At the harmonic transition-state theory on rev-vdW-DF2 level, the reaction NiCp2* → Ni(cyclo[CCHCHCHCH])(Cp)* + H* on Ni/Si-terminated NiSi(111) precovered with 2.6 N(CH3)2 per nm² (cell cross-section 1.54 nm^2) (remark: this method missed its lab check on clean surfaces' barriers; may be too fast, as any rise to the separated fragments isn't counted) shows a log10 k_fwd (s⁻¹) at 200 °C of 7.3, a log10 k_fwd (s⁻¹) at 300 °C of 8.4 and a log10 k_fwd (s⁻¹) at 400 °C of 9.3.
At the harmonic transition-state theory on RPBE//rev-vdW-DF2 level, the reaction Al(N(CH3)2)(Me-amd)* → Al(Me-amd)* + N(CH3)2* on Al-terminated NiAl(100) (Me-amd: N,N'-dimethylacetamidinate) shows a log10 k_fwd (s⁻¹) at 200 °C of 5.8, a log10 k_fwd (s⁻¹) at 300 °C of 7.2, a log10 k_fwd (s⁻¹) at 400 °C of 8.2 and a log10 of the site-normalized backward rate constant in s⁻¹ at unit coverages, 300 °C of 3.7.
According to harmonic transition-state theory on r²SCAN+rVV10//rev-vdW-DF2, the bond scission of adsorbed CHCCCHCCHO that gives CHCCCHCCO* and H* on iridium (100) (remark: the same calculation in rev-vdW-DF2 missed its lab check on barriers) has a log10 k_fwd (s⁻¹) at 200 °C of 6.4, a log10 k_fwd (s⁻¹) at 300 °C of 7.7, a log10 k_fwd (s⁻¹) at 400 °C of 8.6 and a log10 of the site-normalized backward rate constant in s⁻¹ at unit coverages, 300 °C of 5.7.
According to harmonic transition-state theory on r²SCAN+rVV10//rev-vdW-DF2, the elementary step Ta(CH₂)* → CH₂* + Ta* on an N-terminated ε-TaN(101̄1) slab (remark: the same calculation in rev-vdW-DF2 missed its lab check on barriers) has a log10 k_fwd (s⁻¹) at 200 °C of 3.5, a log10 k_fwd (s⁻¹) at 300 °C of 5.1, a log10 k_fwd (s⁻¹) at 400 °C of 6.3 and a log10 of the site-normalized backward rate constant in s⁻¹ at unit coverages, 300 °C of 9.5.
According to harmonic transition-state theory on optB88-vdW//rev-vdW-DF2, the reaction Rh(acac)(CO)2* → Rh(acac)(CO)* + CO* on Rh(211) precovered with 1.7 acac per nm² (1.78 nm² cell, acac: acetylacetonate) (remark: the same calculation in rev-vdW-DF2 missed its lab check on clean surfaces' barriers; may be too fast, as any rise to the separated fragments isn't counted) has a log10 k_fwd (s⁻¹) at 200 °C of 6.8, a log10 k_fwd (s⁻¹) at 300 °C of 7.7 and a log10 k_fwd (s⁻¹) at 400 °C of 8.4.
At the harmonic transition-state theory on r²SCAN+rVV10//rev-vdW-DF2 level, the reaction Ru(PhEt)(chd)* → Ru(chd)* + PhEt* on Ru(0001) precovered with 7.5 CO per nm² (1.59 nm² cell, PhEt: ethylbenzene, chd: 1,3-cyclohexadiene) (remark: the same calculation in rev-vdW-DF2 missed its lab check on clean surfaces' barriers; DFT didn't follow the whole path; the saddle is mainly another motion than the bond's breaking; may be too fast, as any rise to the separated fragments isn't counted) shows a log10 k_fwd (s⁻¹) at 200 °C of 0.9, a log10 k_fwd (s⁻¹) at 300 °C of 2.9 and a log10 k_fwd (s⁻¹) at 400 °C of 4.3.
According to harmonic transition-state theory on RPBE//rev-vdW-DF2, the loss of one F atom from adsorbed MoOF₄ to the Mo(110) surface, leaving MoOF₃* and F*, at a silicon precoverage of 10.7 atoms per nm² (cell cross-section 1.12 nm^2) (remark: may be too fast, as any rise to the separated fragments isn't counted) has a log10 k_fwd (s⁻¹) at 200 °C of 10.4, a log10 k_fwd (s⁻¹) at 300 °C of 10.7, a log10 k_fwd (s⁻¹) at 400 °C of 10.9 and a log₁₀ of the surface reaction probability per collision from the gas phase at 300 °C of -3.4.
According to harmonic transition-state theory on RPBE//rev-vdW-DF2, O abstraction from adsorbed cyclo[CH(O)CHCHCHCH] by the Pt(111) surface to form Cp(ads) and O(ads) has a log10 k_fwd (s⁻¹) at 200 °C of 0.5, a log10 k_fwd (s⁻¹) at 300 °C of 2.8, a log10 k_fwd (s⁻¹) at 400 °C of 4.4 and a log10 of the site-normalized backward rate constant in s⁻¹ at unit coverages, 300 °C of 1.8.
At the harmonic transition-state theory on rev-vdW-DF2 level, the reaction Cu(hfac)(vtms)* → Cu(vtms)* + hfac* on Al-terminated θ-CuAl2(001) precovered with 1.6 hfac per nm² (1.83 nm² cell, hfac: hexafluoroacetylacetonate, vtms: vinyltrimethylsilane, SiC5H12) (remark: this method missed its lab check on clean surfaces' barriers; the surface itself rearranges; the layer rearranges into a higher form than its reference, and a lower one may exist; may be too fast, as any rise to the separated fragments isn't counted) shows a log10 k_fwd (s⁻¹) at 200 °C of 2.5, a log10 k_fwd (s⁻¹) at 300 °C of 4.4 and a log10 k_fwd (s⁻¹) at 400 °C of 5.7.
At the harmonic transition-state theory on rev-vdW-DF2 level, CH₃CNCH₂(ads) → CH₃CNCH(ads) + H(ads) on CoSi₂(110) with mixed Co/Si termination (remark: this method missed its lab check on barriers) shows a log10 k_fwd (s⁻¹) at 200 °C of 5.0, a log10 k_fwd (s⁻¹) at 300 °C of 6.4, a log10 k_fwd (s⁻¹) at 400 °C of 7.4 and a log10 of the site-normalized backward rate constant in s⁻¹ at unit coverages, 300 °C of 8.9.
At the harmonic transition-state theory on RPBE//rev-vdW-DF2 level, the reaction Hf(N(CH3)2)2(NH2)(Cp)* → Hf(N(CH3)2)2(Cp)* + NH2* on Hf/N-terminated HfN(100) shows a log10 k_fwd (s⁻¹) at 200 °C of 5.0, a log10 k_fwd (s⁻¹) at 300 °C of 6.5, a log10 k_fwd (s⁻¹) at 400 °C of 7.5 and a log10 of the site-normalized backward rate constant in s⁻¹ at unit coverages, 300 °C of 6.5.
At the harmonic transition-state theory on optB88-vdW//rev-vdW-DF2 level, the reaction Ni(Me-amd)2* + O* → Ni(CH3NC(CH3)NCH2)(Me-amd)* + OH* on Ni(111) (Me-amd: N,N'-dimethylacetamidinate) (remark: the same calculation in rev-vdW-DF2 missed its lab check on barriers; the barrier may be too low, as DFT didn't follow the whole path) shows a log10(kf/s⁻¹) at 200 °C, per site at unit coverages of 2.5, a log10(kf/s⁻¹) at 300 °C, per site at unit coverages of 4.4, a log10(kf/s⁻¹) at 400 °C, per site at unit coverages of 5.7 and a log10 of the site-normalized backward rate constant in s⁻¹ at unit coverages, 300 °C of 4.2.
At the harmonic transition-state theory on rev-vdW-DF2 level, the reaction Pt(CH2CHCH2)2* → Pt(CH2CHCH2)* + CH2CHCH2* on Si-terminated PtSi(011) (axes b < a < c) precovered with 3.8 CH2CHCH2 per nm² (1.58 nm² cell) (remark: this method missed its lab check on clean surfaces' barriers; the layer rearranges into a higher form than its reference, and a lower one may exist; no saddle, and the path may rise further; may be too fast, as any rise to the separated fragments isn't counted) shows a log10 k_fwd (s⁻¹) at 200 °C of 8.8, a log10 k_fwd (s⁻¹) at 300 °C of 9.7 and a log10 k_fwd (s⁻¹) at 400 °C of 10.2.
According to harmonic transition-state theory on r²SCAN+rVV10//rev-vdW-DF2, the reaction C2H5* → CH3CH* + H* on Al-terminated D023-ZrAl3(110) (remark: the same calculation in rev-vdW-DF2 missed its lab check on barriers) has a log10 k_fwd (s⁻¹) at 200 °C of 0.6, a log10 k_fwd (s⁻¹) at 300 °C of 2.7, a log10 k_fwd (s⁻¹) at 400 °C of 4.1 and a log10 of the site-normalized backward rate constant in s⁻¹ at unit coverages, 300 °C of 1.3.
At the harmonic transition-state theory on r²SCAN+rVV10//rev-vdW-DF2 level, the reaction SiI₃OCH(CH₃)₂* → CH₃CH(CH₃)O* + SiI₃* on Si/Ti-terminated C54-TiSi₂(131) (axes a < b < c) (remark: the same calculation in rev-vdW-DF2 missed its lab check on barriers; an adsorbate has partly split; it probably has a faster way to split) shows a log10 k_fwd (s⁻¹) at 200 °C of 6.9, a log10 k_fwd (s⁻¹) at 300 °C of 8.0 and a log10 k_fwd (s⁻¹) at 400 °C of 8.8.
According to harmonic transition-state theory on rev-vdW-DF2, AlH₃(N(CH₃)₃)* decomposition to AlH₃* and N(CH₃)₃* on the aluminum-terminated (101̄1) surface of Ni₂Al₃ (remark: this method missed its lab check on barriers; the barrier may be too low, as DFT didn't follow the whole path) has a log10 k_fwd (s⁻¹) at 200 °C of 3.4, a log10 k_fwd (s⁻¹) at 300 °C of 5.3, a log10 k_fwd (s⁻¹) at 400 °C of 6.5, a log10 of the site-normalized backward rate constant in s⁻¹ at unit coverages, 300 °C of 4.9 and a log₁₀ of the surface reaction probability per collision from the gas phase at 300 °C of 0.0.